Computed values

Within ωB97M-V//r2SCAN+rVV10 with a CCSD(T) cluster correction, the reaction Si2H6(g) + H* → SiH3* + SiH4(g) (exchange with a surface group; the molecule's Si atom gives one of its own H atoms to the leaving group, and takes the surface's) at a surface Si atom on Si(001) surface with a 2×1 surface unit cell and H termination (periodic surface cell, 2.36 nm²) (remark: not checked against measurements) is found to have an adsorption energy before reaction (negative if bound) of -0.47 eV, a reaction energy (from the separated reactants to the separated products) of -0.34 eV, a reaction energy (from the separated reactants to the adsorbed products, before desorption) of -0.53 eV and a desorption energy of the gaseous product of 0.18 eV.
Within HSE06-D3(BJ)//r2SCAN+rVV10 with a ωB97M-V cluster correction, the etch step (*O)3SiF + H2S(g) → (*O)2SiF(SH) + *OH (H2S breaking the Si-O back bond) on amorphous SiO$_2$ surface with a coverage of 4.1 OH/nm² (fourfold-coordinated Si, initially 1.58 Å from F and 1.60/1.61/1.63 Å from its O neighbors, 1.63 Å bond dissociates, 1.45 nm² simulation cell) (remark: not checked against measurements; one patch of a glass that a learned potential made; one site of one small amorphous model; the reference surface relaxed to a lower form; the surface is metastable, as it has a lower form) is found to have an adsorption energy before reaction (negative if bound) of -0.45 eV and a reaction energy (from the separated reactants to the product) of -0.35 eV.
Within HSE06-D3(BJ)//r2SCAN+rVV10 with a ωB97M-V cluster correction, the reaction Ge2H6(g) → GeH3* + GeH3* (dissociative adsorption; GeH3 goes to the Si atom and GeH3 to the Ge atom) at the two atoms of one dimer (bare Si and bare Ge) on Si$_{0.5}$Ge$_{0.5}$(001) 2×1 surface with spectator H adatoms away from the reaction site, its in-plane lattice fixed to that of Si (−2.0% strain) (periodic surface cell, 2.36 nm²) (remark: not checked against measurements; one random arrangement of the alloy) is found to have an adsorption energy before reaction (negative if bound) of -0.74 eV.